With r²SCAN+rVV10, we obtain for the ligand transfer Cl* + Al(CH3)3 → CH3* + AlCl(CH3)2, which hands CH3 to a top Ga atom (originally bonded to 3 N and 2 Cl) on GaN(0001) with 0.75 ML Cl (relative to top-layer Ga) (cell area 1.05 nm²) (remark: other bonds change too; the polar slab has an unscreened field) a length of the new C-Ga bond in the product of 1.95 Å.